Crystal	Space group	System	Method	Remark	Result
zinc-blende AlAs	F-43m	Ru on Al's site, charge +1, no free-carrier scattering, 1e20 defects/cm³	r²SCAN + T-matrix and Boltzmann transport	this method missed its lab check on dopants that give free carriers	lattice thermal conductivity at 300 K (with only the defect's mass change) 46.7 W/(m K)
C	Fd-3m	Cl on C's site, charge +2, 1 unpaired electron, no free-carrier scattering	HSE06 (partly with r²SCAN force constants) + T-matrix and Boltzmann transport	the same calculation in r2SCAN missed its lab check on dopants that give free carriers; leaves out scattering by the defect's spin or reorientation; rough, as it's largely extrapolated to long waves; from a small supercell, whose images affect the defect strongly; the force constants are rough	lattice thermal conductivity at 300 K (1e21 defects/cm³) 198 W/(m K)
wurtzite GaN	P6_3mc, no. 186	point defect Au_Ga, orientation-averaged, defect charge +1, spin moment 3 μB, concentration 1·10²⁰ cm⁻³, neglecting scattering by free electrons and holes	HSE06 (partly with r²SCAN force constants) + T-matrix and Boltzmann transport	the same calculation in r2SCAN missed its lab check on dopants that give free carriers; the defect's scattering is probably a little low; leaves out scattering by the defect's spin or reorientation; from a small supercell, whose images affect the defect strongly	lattice thermal conductivity at 300 K (with only the defect's force-constant change) 140 W/(m K)
4H-SiC	-	point defect Te_C, 4H, C(k) site, q = +2, free-carrier scattering neglected, directionally averaged	HSE06 (partly with r²SCAN force constants) + T-matrix and Boltzmann transport	the same calculation in r2SCAN missed its lab check on dopants that give free carriers; the defect's scattering is probably a little low; from a small supercell, whose images affect the defect strongly	lattice thermal conductivity at 300 K (1e17 defects/cm³) 464 W/(m K); lattice thermal conductivity at 300 K (1e18 defects/cm³) 425 W/(m K); lattice thermal conductivity at 300 K (1e19 defects/cm³) 315 W/(m K); lattice thermal conductivity at 300 K (1e20 defects/cm³) 145 W/(m K)
zinc blende Ge0.5Si0.5	F-43m, no. 216	point defect Sn_Si, ordered cell, neutral defect density 1e20 cm⁻³	HSE06 (partly with r²SCAN force constants) + T-matrix and Boltzmann transport	the same calculation in r2SCAN missed its lab check; the real, disordered material conducts heat much less well	lattice thermal conductivity at 300 K (free paths limited by boundaries to 20 nm) 8.62 W/(m K); lattice thermal conductivity at 300 K (free paths limited by boundaries to 100 nm) 18.3 W/(m K); lattice thermal conductivity at 300 K (free paths limited by boundaries to 1000 nm) 32.2 W/(m K)
alpha-Al2O3	-	point defect P_i, charge state +3, free-carrier scattering neglected, defect concentration 1 × 10²⁰ cm⁻³, directionally averaged	r²SCAN + T-matrix and Boltzmann transport	this method missed its lab check on dopants that give free carriers; the defect's scattering is probably a little low	lattice thermal conductivity at 300 K (free paths limited by boundaries to 20 nm) 9.54 W/(m K); lattice thermal conductivity at 300 K (free paths limited by boundaries to 100 nm) 14.8 W/(m K); lattice thermal conductivity at 300 K (free paths limited by boundaries to 1000 nm) 22.2 W/(m K)
wurtzite AlN	P63mc	C on Al's site, charge -1, C relaxed off the site, no free-carrier scattering, 1e20 defects/cm³, averaged over directions	r²SCAN + T-matrix and Boltzmann transport	this method missed its lab check on dopants that give free carriers; the defect's scattering is probably a little low	lattice thermal conductivity at 300 K (free paths limited by boundaries to 20 nm) 27.3 W/(m K); lattice thermal conductivity at 300 K (free paths limited by boundaries to 100 nm) 56.9 W/(m K); lattice thermal conductivity at 300 K (free paths limited by boundaries to 1000 nm) 106 W/(m K)
ZnInGaO4	R3m, no. 160	point defect Nb_Zn, ordered approximant, 1e20 defects/cc, each with charge +3, excl. free-carrier scattering, directional avg.	HSE06 (partly with r²SCAN force constants) + T-matrix and Boltzmann transport	the same calculation in r2SCAN missed its lab check on dopants that give free carriers; the defect's scattering is probably a little low; the real, disordered material conducts heat much less well	lattice thermal conductivity at 300 K (free paths limited by boundaries to 20 nm) 4.75 W/(m K); lattice thermal conductivity at 300 K (free paths limited by boundaries to 100 nm) 7.55 W/(m K); lattice thermal conductivity at 300 K (free paths limited by boundaries to 1000 nm) 12.0 W/(m K)